Calculated properties

Y4LuP5 (I4/m) | SCAN | electronic DOS in a window of about ±0.4 eV centered on the Fermi energy: 0.085 states/eV per atom